First-principles data

[r²SCAN+rVV10] Sn0.762Nb0.238Se2 (P-3m1), chemically disordered alloy: energy of mixing = 29.4 meV atom⁻¹, mixing enthalpy interaction parameter = 0.485 eV per shared site, total spin moment per atom = 0.02 μB/atom, crystal density = 5.76 g cm⁻³, relative volume deviation from Vegard's law = 2.9 %
[r²SCAN with HSE06 band edges] cubic SrTiO3 (Pm-3m), Ti_Sr defect (remark: further charges may be stable; The perfect crystal gains by a distortion that a defect or a carrier set off in another calculation, so it is probably unstable at 0 K, and these numbers are for the undistorted form): number of unpaired spins in charge state +2 = 0.00, number of unpaired spins in charge state +1 = 1
[HSE06] bixbyite In2O3 (Ia-3), (C_O–Al_In) defect complex (remark: Al_In–C_O(+6) may not be converged; C_O(+6) may not be converged): binding energy for Fermi level at the host's own trapped hole's level (energy released on pairing) = 0.97 eV, binding energy for Fermi energy at mid-gap (energy released on pairing) = 1.26 eV
[r²SCAN+rVV10 with HSE06 band edges] sodium phosphide (NaP15) (P-1), V_P defect, Wyckoff 2i, x = 0.11, y = 0.91, z = 0.35, growth conditions giving the defect its lowest formation energy (remark: further charges may be stable): E_f(q = +1, EF = E_VBM) = 0.46 eV, E_f(q = 0, EF = E_VBM) = 1.74 eV, E_f(q = -1, EF = E_VBM) = 3.15 eV
[r2SCAN] strontium tungsten nitride (Sr2W2N5) (C2/m), (100) surface, terminated by N over W: change in distance of the outermost N atoms from the slab midplane on relaxation = 0.09 Å
[r2SCAN] HfO2 (Pca21), F on O's site next to a vacancy of Hf (remark: F_O–v_Hf(-5) may not be converged; F_O–v_Hf can rearrange into a lower defect; v_Hf(-4) may not be converged; v_Hf can rearrange into a lower defect): binding energy for F_O^1- + V_Hf^4- → (F_O–V_Hf)^5- (energy released on pairing) = 0.59 eV
[r2SCAN] Ba3Si6O12N2 (P-3): volume per atom = 13.8 Å³ per atom
[HSE06] AgSiF5 (110) (C2/c), terminated by Ag over F, from the bulk band edges: ionisation energy = 8.71 eV
[r2SCAN] ZnSn0.5Ge0.5P2 (I-42d), chemically disordered alloy: energy of mixing = 10.6 meV atom⁻¹, mixing enthalpy interaction parameter = 0.169 eV per shared site, crystal density = 4.36 g cm⁻³, relative volume deviation from Vegard's law = 0.1 %
[r2SCAN] Zr5Ge3N (P63/mcm), (0001) surface, ending in 2 Zr (out of Zr2N) over Zr3Ge3 and, on the other side, ending in N (out of Zr2N) over Zr3Ge3: mean specific surface energy = 1.91 J/m², mean tensile surface stress averaged over in-plane directions = 1.2 N/m
[r2SCAN] MgO2 (Pa-3), self-trapped electron: self-trapping energy = 3.11 eV, energy level below the conduction band minimum = 4.82 eV, energy cost of the lattice distortion = 1.71 eV
[HSE06] La2TiVO6 (P21/c), (10-1) surface, ending in O over O and O, from the bulk band edges: E_vac − E_CBM = 1.85 eV
[r²SCAN+rVV10 with HSE06 band edges] LaAs2 (P21/c), Se on As's site, site 4e at 0.46 0.15 0.67: number of unpaired spins in charge state +1 = 0.00, number of unpaired spins in charge state 0 = 1, number of unpaired spins in charge state -1 = 0.00
[r2SCAN] AgInCr4Se8 (F-43m), (110) surface, ending in half a plane of Se over Cr, from the bulk band edges: E_vac − E_CBM = 4.95 eV
[DD-RSH-CAM] zinc beryllium selenide (Zn3BeSe4) (I-42m), V_Se defect (remark: further charges may be stable): trap level Et − Ev (2+/0) = 1.67 eV, trap depth Ec − Et (2+/0) = 1.93 eV, trap level Et − Ev (0/2-) = 3.16 eV, trap depth Ec − Et (0/2-) = 0.43 eV
[HSE06 on a learned potential's paths] ordered PbZr0.25Ti0.75O3 (I4mm), O vacancy migration, ion charge: -2, path: the easiest: diffusion barrier = 0.68 eV
[r2SCAN] Sn(SeO3)2 (011) (P21/c), terminated by O over Se and O, from the bulk band edges: ionisation energy = 8.18 eV
[r²SCAN+rVV10] Sr2.238Ca0.762SnO (Pm-3m), chemically disordered alloy: mean first-shell distance R for Sr–O pairs = 2.55 Å, mean first-shell distance R for Ca–O pairs = 2.44 Å
[r2SCAN] epsilon-Mn4N, dilute Sc_Mn defect: dissolution energy at saturation = 2.04 eV, solute-induced volume change = 7.0 Å³ per solute atom
[r2SCAN] hafnium nickel phosphide (Hf4NiP) (P4/mcc), (001) surface, terminated by NiP over 4 Hf and, on the other side, terminated by 4 Hf over NiP: mean specific surface energy = 2.04 J/m², mean tensile surface stress averaged over in-plane directions = 1.0 N/m
[r2SCAN] barium phosphide (BaP10) (Cmc21), (011) surface, terminated by half a layer of P over 2 P and 2 P and, on the other side, terminated by half a layer of P over P: mean specific surface energy = 0.42 J/m², mean tensile surface stress averaged over in-plane directions = 0.2 N/m
[r²SCAN+rVV10] ordered Mg0.5Cd0.5Se (112) (P-4m2), terminated by MgCdSe2 over MgCdSe2: change in distance of the outermost Se atoms from the slab midplane on relaxation = 0.18 Å, change in distance of the outermost Cd atoms from the slab midplane on relaxation = -0.48 Å, change in distance of the outermost Mg atoms from the slab midplane on relaxation = -0.44 Å
[HSE06] Eu4OBr6 (11-20) (P63mc), terminated by Br (out of EuBr2) over EuBr (out of EuBr2) and Eu2OBr2, from the bulk band edges: ionisation energy = 5.04 eV
[r²SCAN with HSE06 band edges] magnesium tungsten nitride (Mg3WN4) (Pmn21), Pr_Mg defect, at (0, 0.16, 0) on Wyckoff site 2a, growth optimized to form this defect: E_f(q = +1, EF = E_VBM) = -1.67 eV, E_f(q = 0, EF = E_VBM) = 2.08 eV, E_f(q = -1, EF = E_VBM) = 6.36 eV